Formula  Space group  Method  Result
O3-NaScO2  R-3m  r2SCAN+rVV10  shear modulus μ 82 GPa; Young's modulus 200 GPa
Sr2NiMoO6  I4/m  r2SCAN+U+rVV10, without spin-orbit coupling, averaged at 300 K, over all directions  mean hole effective mass mh* 2.78 m_e
rhombohedral LaCuO3  -  r2SCAN  net magnetic moment μ 0.00 μB per atom
Fe5GaAl4  P4/mmm  r2SCAN  density 5.93 g/cm^3; decomposition energy (negative if stable) 5 meV/atom; cohesion energy 4.28 eV/atom; DOS(EF) 0.21 per eV per atom